Computed values

r2SCAN, from the elastic constants gives RbSrBiO3 in P63 a longitudinal sound speed of a polycrystal of 3.68 km/s, a shear sound speed of a polycrystal of 2.10 km/s and a Debye temperature from the elastic constants of 249 K.
r2SCAN+rVV10, from the elastic constants gives XeIBr in P21/c a longitudinal sound speed of a polycrystal of 1.72 km/s, a shear sound speed of a polycrystal of 0.93 km/s and a Debye temperature from the elastic constants of 81 K.